DFT results

| Formula | Symmetry | Case | Theory | Result |
|---|---|---|---|---|
| AgInBr4 | P-42c | - | r2SCAN+rVV10 | volume 33.0 Å³/atom |
| Ag2 Al1 In1 Sr1 | Imm2 | - | r2SCAN meta-GGA | states at the Fermi level per eV per atom of its element (Sr 4d) 0.49; states at the Fermi level per eV per atom of its element (Ag 4d) 0.051; states at the Fermi level per eV per atom of its element (In 5s) 0.050; states at the Fermi level per eV per atom of its element (In 5p) 0.40; states at the Fermi level per eV per atom of its element (Al 3p) 0.54 |
| YRh4Zn3 | P4/mmm | - | r2SCAN meta-GGA | nearest neighbours (Rh–Zn) 2.60 Å; nearest neighbours (Y–Rh) 2.77 Å |
| H2 O5 Pa2 | Cmmm | - | HSE06 hybrid DFT | computed band gap 4.33 eV |
| Ni5 Ru1 | Pmmn | - | r2SCAN meta-GGA | nearest neighbours (Ni–Ni) 2.47 Å; nearest neighbours (Ni–Ru) 2.51 Å |
| Y2Pd4InSn | P-3m1 | - | r2SCAN meta-GGA | resistivity times mean free path along worst axis 20.9 ×10⁻¹⁶ Ω m² |
| As4 Ca3 Co2 Cu2 | P-3m1 | - | r2SCAN meta-GGA | formation energy -0.75 eV/atom |
| Ba6 Mg1 Pd1 | Amm2 | - | r2SCAN meta-GGA | quadrupole coupling size (Pd) 135 MHz; highest NQR line (Pd) 40.3 MHz |
| Mn1 Ta2 V1 | P4/mmm | - | r2SCAN meta-GGA | states at the Fermi level per eV per atom of its element (Ta 5d) 0.62; states at the Fermi level per eV per atom of its element (V 3d) 1.52; states at the Fermi level per eV per atom of its element (Mn 3d) 0.60 |
| Li1 Na1 Np1 S3 | P2_1/m | - | r2SCAN meta-GGA | electron density of states mass 19 m_e; effective density of conduction states at 300 K 2.1e+21 per cm³; distance to the next conduction band of its spin 0.00 eV; hole mass 9.8 m_e; hole density of states mass 12 m_e; effective density of valence states at 300 K 1.1e+21 per cm³ |
| B1 Cs1 Fe1 H1 O9 P2 | P2_1/c | - | r2SCAN+U | field gradient Vzz (H) 4.37 ×10²¹ V/m²; field gradient's asymmetry (H) 0.07; quadrupole coupling size (H) 0.302 MHz; highest NQR line (H) 0.232 MHz; field gradient Vzz (B) -0.20 ×10²¹ V/m²; field gradient's asymmetry (B) 0.50 |
| Ba2MgAu4Al3 | P-4m2 | - | r2SCAN meta-GGA | permittivity at 633 nm (ε1) -9.3; permittivity at 633 nm (ε2) 16 |
| As1 Ca1 Se1 Y1 | R3m | - | r2SCAN+rVV10 | distance to the next valence band 0.00 eV |
| Cu1 Mg14 Sb1 | P-6m2 | - | r2SCAN meta-GGA | interband ε2 (0.5 eV) 139; interband ε2 (0.75 eV) 113; interband ε2 (1 eV) 81; interband ε2 (1.25 eV) 55; interband ε2 (1.5 eV) 36; interband ε2 (2 eV) 17 |
| Ba1 F1 Li1 S1 | P4/nmm | - | r2SCAN meta-GGA | volume 19.9 Å³/atom |
| Nb2 Rh2 Ti3 | I4/mmm | - | r2SCAN meta-GGA | formation energy -0.50 eV/atom |
| Co2 Ge1 Sc2 | Immm | - | r2SCAN meta-GGA | shear modulus 54.9 GPa; Young's modulus 143 GPa; Poisson ratio 0.30; density 5.91 g/cm³; hydrostatic bulk modulus 115 GPa; universal anisotropy index 0.69 |
| C12H12ClNO2S3 | P-1 | - | r2SCAN+rVV10 | electron mass (at 13° from [1−10]) 2.1 m_e; electron mass (at 33° from the normal to the bc plane) 4.4 m_e |
| V3FeRh2 | Cmmm | - | r2SCAN meta-GGA | field gradient Vzz (Fe) -0.34 ×10²¹ V/m²; field gradient's asymmetry (Fe) 0.39 |
| Ag1 Au1 Ca4 N1 | Cmcm | - | r2SCAN meta-GGA | electrons per atom (filled shells, Ag 4d) 9.9; band centre from the Fermi level (filled shells, Ag 4d) -4.94 eV; electrons per atom (filled shells, Au 5d) 9.9; band centre from the Fermi level (filled shells, Au 5d) -4.49 eV; electrons per atom (filled shells, N 2p) 4.9; band centre from the Fermi level (filled shells, N 2p) -2.11 eV |
| YAl4Sn | F-43m | - | r2SCAN meta-GGA | absorption of a small sphere in water (400 to 700 nm) 8.1 μm²/μm³; absorption of a small sphere in water (700 to 1350 nm) 2.0 μm²/μm³ |
| Ba1 Sb2 Zn1 | I4/mmm | recoil-free γ-ray resonance absorption by antimony-121 | r2SCAN+rVV10 | mean isomer shift against InSb -0.28 mm/s |
| C12H8Cl5NO | P-1 | - | r2SCAN+rVV10 | hole mass (along a) 2.7 m_e; hole mass (at 9° from [111]) 11 m_e |
| Ag1 Au3 Ba2 | Fmmm | - | r2SCAN meta-GGA | mean Bader basin volume (Ba) 26.9 Å³; mean Bader basin volume (Ag) 26.3 Å³; mean Bader basin volume (Au) 30.6 Å³ |
| Ba2 Fe1 O5 Tl1 | Cmc2_1 | - | r2SCAN+U | energy above hull 49 meV/atom; density 6.93 g/cm³; formation energy with spin-orbit coupling -2.050 eV/atom |
| Ca1 Cs2 F6 Mn1 | Fm-3m | - | r2SCAN+U | other spins edge below the valence band top 2.71 eV; other spins edge above the conduction band bottom 0.43 eV |
| In5 La1 Zn1 | P4/mmm | - | r2SCAN meta-GGA | quadrupole coupling size (Zn) 1.31 MHz; highest NQR line (Zn) 0.394 MHz |
| Mg2FeWO6 | P21/c | - | r2SCAN+U | sizes of spin moments (with spin-orbit coupling, Fe) 3.36 μB |
| TiSbTe | Immm | - | r2SCAN meta-GGA | shear modulus 53.4 GPa; Young's modulus 130 GPa; Poisson ratio 0.22; density 7.05 g/cm³; hydrostatic bulk modulus 77.7 GPa; universal anisotropy index 0.76 |
| Br5 Cs3 I2 Sn2 | I4/mmm | - | r2SCAN+rVV10 | hole mass (in the ab plane) 0.11 m_e |
| K2NaYCl6 | P21/c | - | r2SCAN+rVV10 | electron density of states mass 14 m_e; effective density of conduction states at 300 K 1.3e+21 per cm³; distance to the next conduction band 0.00 eV; hole mass 16 m_e; hole density of states mass 17 m_e; effective density of valence states at 300 K 1.8e+21 per cm³ |
| Mg14 Si1 Zn1 | Amm2 | - | r2SCAN meta-GGA | colour CIELAB (L*) 95; colour CIELAB (a*) 0.00; colour CIELAB (b*) 0.00; colour CIELAB (C*) 1 |